Calculated properties

formula; case; functional; remark; result
antipolar orthorhombic (Pbca) Hf0.5Zr0.5O2 doped with 3.12 cat.% Mg, charge-compensated by oxygen vacancies on 1.56% of the O sites; clamped to the polar phase's (111) plane at -3% biaxial strain, in its own lowest orientation, one quasi-random Zr16Hf15MgO63 cell; r2SCAN+rVV10; -; "effective CN of O 3.4; average bond length l_av of O 2.115 Å"
Ce-doped monoclinic Hf0.5Zr0.5O2 (P21/c) with 6.25% of cation sites substituted; clamped to the polar phase's (001) plane at +1% biaxial strain, in its own lowest orientation, one quasi-random Hf15Zr15Ce2O64 cell; r2SCAN+rVV10; -; "effective CN of O 3.4; average bond length l_av of O 2.150 Å"
vacancy-compensated Y-doped Hf0.5Zr0.5O2 (monoclinic, P21/c) with 12.5% Y on cation sites and 3.12% vacancies on O sites; clamped to the polar phase's (001) plane at 0% biaxial strain, in its own lowest orientation, one quasi-random Hf14Zr14Y4O62 cell; r2SCAN+rVV10; -; "effective CN of O 3.4; average bond length l_av of O 2.138 Å"
cation-anion co-doped m-Hf0.5Zr0.5O2 (P21/c), Nb on 6.25% of cation sites, N on 3.12% of anion sites; stress-free, one quasi-random Hf15Zr15Nb2O62N2 cell; r2SCAN+rVV10; -; "effective CN of O 3.4; average bond length l_av of O 2.130 Å; effective CN of N 3.6; average bond length l_av of N 2.113 Å"
tetragonal (P42/nmc) HfO2 with Sc on 9.38% of the cation sites and P on 9.38% of the cation sites; stress-free, one quasi-random Hf26Sc3P3O64 cell; r2SCAN+rVV10; the tetragonal cell is distorted, and is tetragonal only on average; "effective CN of O 2.8; average bond length l_av of O 2.006 Å"
wurtzite Zn0.67Mg0.33O with Zr on 2.08% of the cation sites and compensating vacancies on 2.08% of the cation sites; stress-free, one quasi-random Zn30Mg16ZrO48 cell; r2SCAN+rVV10; -; "effective CN of O 3.9; average bond length l_av of O 1.970 Å"
vacancy-compensated Al-doped Hf0.5Zr0.5O2 (monoclinic, P21/c) with 12.5% Al on cation sites and 3.12% vacancies on O sites; clamped to the polar phase's (001) plane at 0% biaxial strain, in its own lowest orientation, one quasi-random Hf14Zr14Al4O62 cell; r2SCAN+rVV10; -; "effective CN of O 3.2; average bond length l_av of O 2.089 Å"
polar orthorhombic Hf0.5Zr0.5O2 with Sn substituting for 6.25% of the cations; stress-free, one quasi-random Hf15Zr15Sn2O64 cell; r2SCAN+rVV10; -; "effective CN of O 3.4; average bond length l_av of O 2.136 Å"
vacancy-compensated Cd-doped Hf0.5Zr0.5O2 (monoclinic, P21/c) with 9.38% Cd on cation sites and 4.69% vacancies on O sites; stress-free, one quasi-random Zr15Hf14Cd3O61 cell; r2SCAN+rVV10; -; "effective CN of O 3.4; average bond length l_av of O 2.133 Å"
La–Al co-doped polar o-phase ZrO2 (Pca2_1) with La on 3.12% and Al on 3.12% of cation sites, compensated by vacancies on 1.56% of O sites; stress-free, one quasi-random Zr30LaAlO63 cell; r2SCAN+rVV10; -; "effective CN of O 3.3; average bond length l_av of O 2.135 Å"
vacancy-compensated Lu-doped Hf0.5Zr0.5O2 (monoclinic, P21/c) with 12.5% Lu on cation sites and 3.12% vacancies on O sites; stress-free, one quasi-random Hf14Zr14Lu4O62 cell; r2SCAN+rVV10; -; "effective CN of O 3.4; average bond length l_av of O 2.137 Å"
polar orthorhombic Hf0.5Zr0.5O2 with Ge substituting for 6.25% of the cations; clamped to the polar phase's (001) plane at -3% biaxial strain, in its own lowest orientation, one quasi-random Hf15Zr15Ge2O64 cell; r2SCAN+rVV10; -; "effective CN of O 3.2; average bond length l_av of O 2.104 Å"
tetragonal P42/nmc Hf0.5Zr0.5O2 with Ca substituting 6.25% of the cation sites and charge-compensating vacancies on 3.12% of the O sites; clamped to the polar phase's (111) plane at -2% biaxial strain, in its own lowest orientation, one quasi-random Hf15Zr15Ca2O62 cell; r2SCAN+rVV10; the tetragonal cell is distorted, and is tetragonal only on average; "effective CN of O 3.5; average bond length l_av of O 2.140 Å"
La–Ti co-doped polar o-phase ZrO2 (Pca2_1) with La on 12.5% and Ti on 6.25% of cation sites, compensated by vacancies on 3.12% of O sites; stress-free, one quasi-random Zr26La4Ti2O62 cell; r2SCAN+rVV10; the polar phase is strongly distorted; "effective CN of O 3.2; average bond length l_av of O 2.141 Å"
polar orthorhombic Hf0.5Zr0.5O2 with Ti substituting for 6.25% of the cations; (001) film at +2% biaxial strain, one quasi-random Hf15Zr15Ti2O64 cell; r2SCAN+rVV10; -; "effective CN of O 3.2; average bond length l_av of O 2.131 Å"
tetragonal (P42/nmc) ZrO2 with Y on 6.25% of the cation sites, Ti on 3.12% of the cation sites and compensating vacancies on 1.56% of the O sites; stress-free, one quasi-random Zr29Y2TiO63 cell; r2SCAN+rVV10; -; "effective CN of O 3.4; average bond length l_av of O 2.153 Å"